DFT results

HSE06 ΔSCF on r2SCAN geometries gives the Sc_Ga-Cd_Ga associate in GaN (charge -1, atom: Cd with 4 N at 2.18 Å, part of the defect) (remark: such values missed their lab check, which had only other elements) a Cd 3d BE shift referenced to the cadmium-on-gallium defect with charge -1 of 0.06 eV.